DFT results

According to MACE-MPA-0 (machine-learned potential), the (110) surface plane of cubic Fe1 V2 W1 [Fm-3m] (thickness t = 10.4 Å) has a surface energy σ of 2.72 J/m².
At the DFT-HSE06 level, Pd-site Ag (Ag_{Pd}) (next to 8 Pd and 4 Ta) in monoclinic Pd7 Ta1 [C2/m] (1/28 substitution) (remark: doubtful) shows a ΔE_sub of 1.31 eV.
At the DFT-HSE06 level, W-site La (La_{W}) in cubic Al12 W1 [Im-3] (1/4 substitution) shows a N(E) within ~0.4 eV of E_F of 0.341 states/eV per atom.
At the MS1 level, cubic Ga1 S4 Se4 Ta4 [F-43m] shows a volume per atom of 21.2 Å³ per atom.
At the PET-OMat-S (machine-learned potential) level, Ni-site Zn (Zn_{Ni}) in D011 nickel trialuminide (1/8 substitution) shows a ΔE_sub of 2.09 eV.
According to PET-MAD-S 1.6 (machine-learned potential), a neutral Pd vacancy in TiPt9Pd2 [P4/mmm] (24-atom cell, from the pure elements) has a defect formation energy of 0.90 eV.
According to TASK, a neutral vacant B site (Va_{B}) in rhombohedral ytterbium borate [R-3c] (simulation box of 40 atoms) (remark: 4f levels left out; 4f moments left out) has a net spin magnetization integrated over the cell of 3 μB and a maximum site-projected spin moment of 0.791 μB.
According to GAM, GaPb7S4Te4 [P1] (far pair) (remark: doubtful: it includes the strain energy of another functional's geometry) has a pair interaction energy (negative = attractive) of -0.111 eV.
At the DFT (LDA) level, the (100) surface plane of orthorhombic Ag2 Se3 Si1 [Cmc2_1] (thickness t = 6.0 Å) (remark: doubtful: it includes the strain energy of another functional's geometry) shows a surface energy σ of 0.25 J/m².
At the DFT-HSE06 level, Cs-site K (K_{Cs}) (18-fold site) in monoclinic Bi2 Cs2 Pd1 [C2/c] (1/12 substitution) shows a ΔE_sub of 0.25 eV.
According to DFT-HSE06, monoclinic Ba1 Ca4 O6 Sr1 [C2/m] (remark: doubtful: it includes the strain energy of another functional's geometry) has a mixing energy relative to SrCa2O3 and BaCa2O3 in the P-3m1 structure of 7.222 meV/atom.
According to MS-PBEl, O-site N (N_{O}) (3-fold site) in trigonal Ba1 Hf1 O8 V2 [P-3m1] (x_N = 12.5%) has a calculated largest energy gap near the Fermi level of 1.276 eV and a calculated energy gap between occupied and unoccupied states of 0.571 eV.
At the DFT-PBEsol level, the (110) surface plane of orthorhombic Au1 Rb1 Se3 U1 [Cmcm] (thickness t = 11.9 Å) shows a work function Φ of 4.00 eV.
At the DFT (LDA) level, the (010) surface of Ga4NP2As [Cm] (7.4 Å film) shows an ionisation energy of 5.59 eV.
At the DFT-PBEsol level, C-site O (O_{C}) (site 3 of 7) in rhombohedral C7 Nb2 Ta3 V2 [R3m] (x_O = 4.76%) shows a N(E) within ~0.4 eV of E_F of 0.382 states/eV per atom.
At the HSE03 level, tetragonal Nb12 Ta1 Ti2 [I4/m] shows a N(E) within ~0.4 eV of E_F of 1.248 states/eV per atom and a mixing energy relative to TiNb4 and TaNb4 in the I4/m structure of 0.479 meV/atom.